O vacancy with 2 N in place of 2 O beside it near the interface of monoclinic HfO2(001) on amorphous SiO2, 0.2 Å inside the m-HfO2 layer, measured from interface 1 | HSE06 (remark: one site in one model; involves a charge at which two N have bonded as N2 or its anion; the defect moves or rebonds away from this site; includes a wider rearrangement of the stack; its depth differs with its charge; this method missed its lab check) | height of the +6/+2 charge-state transition level above the valence band maximum of monoclinic HfO2: 2.37 eV